Simulation summary

## TaNbC (space group P3m1, trigonal)
DFT (PBE) results
remark: doubtful: it includes the strain energy of another functional's geometry
ΔEf: -0.62 eV/atom

## La2Ni4Zn3Ge3 (space group P6/mmm, hexagonal)
DFT (PBE) results
average volume per atom: 17.1 Å^3/atom

## BiAsF10 (space group P4/m)
PBE+D3 results
remark: doubtful: it includes the strain energy of another functional's geometry
ΔH_mix relative to BiF5 (I4/m) and AsF5 (I4/m): 30.93 meV atom⁻¹

## (0001) C40 tantalum disilicide surface, 6.6 Å film
vdW-DF2 results
vacuum work function: 4.19 eV
experiment: TaSi2 (P6222): work function = 4.71 eV (298 K)